DFT results

PbFCl-type LaSeF (P4/nmm); DFT-LDA (remark: doubtful); static dielectric constant 17
rhombohedral Li3MoS3F3 (R3); HSE06 hybrid DFT; calculated direct gap Eg,dir 1.534 eV; harmonic mean of the directional hole effective masses 0.409 m_e
hexagonal Zn2SSe (P6_3mc); PET-OMAD-S (machine-learned potential); κl,avg (300 K) 16.10 W/m-K; in-plane (⊥ c) lattice thermal conductivity at 300 K 16.78 W/m-K; lattice thermal conductivity in the c direction at 300 K 14.74 W/m-K; Tr(κL)/3 at 300 K with zero isotopic mass variance 16.84 W/m-K
trigonal LaCuS2 (P3m1), +1.5% shear strain between [0001] and [1-100]; MACE-MPA-0 (machine-learned potential); E_strained − E_unstrained 0.309 meV atom⁻¹; shear stress 0.282 GPa
L10 AuCu (P4/mmm); HSE06 hybrid DFT (remark: doubtful); Fermi-surface average of vF 13.34 10⁵ m/s
rhombohedral Ge4S3Te (R3m); GGA-PBEsol; E_f 0.0 eV atom⁻¹
rhombohedral H4PbNCl3 (R3); r2SCAN meta-GGA (remark: without LO-TO splitting); maximum zone-center phonon frequency (no LO-TO splitting) 3419 cm-1
trigonal Pt7Ni2 (P-31m); r2SCAN meta-GGA; minimum optical phonon frequency ω_min at the Γ point (imaginary modes negative) 63.07 cm-1
hexagonal SiGe (P-6m2), +3.6% shear strain between [0001] and [11-20]; SCAN+rVV10; calculated band gap Eg 0.5 eV; vs expt.: Si0.5Ge0.5 (alloy, amorphous): optical gap = 1.45 eV (film, hydrogenated a-Si,Ge:H, about 50 at.% Ge, glow discharge, Tauc plot)
orthorhombic Ta3Mo (Immm), on the lattice of Zr3Mo; PBEsol+SOC; density of states within about 0.2 eV of the Fermi energy 1.112 states/eV per atom
tetragonal NiAu4Cu (P4/mmm); r2SCAN meta-GGA; E_f 0.0 eV atom⁻¹
orthorhombic Sr3HfTi2Pt6 (Cmmm); OFR2; density of states within about 0.4 eV of the Fermi energy 0.609 states/eV per atom; excess enthalpy over a mechanical mixture of P4/mmm SrHfPt2 and P4/mmm SrTiPt2 3.831 meV atom⁻¹